Q: What does r2SCAN give for GaAl2PAs2 (I-4m2) ((001) plane strained biaxially by +2%)?
A: The ΔE vs. the undeformed cell is 6.730 meV/atom and the direction-averaged in-plane stress σip (positive for tension) is 2.420 GPa.

Task: estimate the LDA result for HfTaC2 (C2/m) (P4/mmm-type ordering).
Answer: DOS within ~0.4 eV of EF 0.272 states/eV per atom

Q: What does SevenNet-l3i5 (machine-learned potential) give for PbSnO2S (Amm2)?
A: The V/N is 17 Å³ per atom.

Q: What does PW91 give for a 2D sheet of gallium monosulfide (GaS) (at the lattice parameters of GaSe)?
A: The ionization energy is 6.1 eV.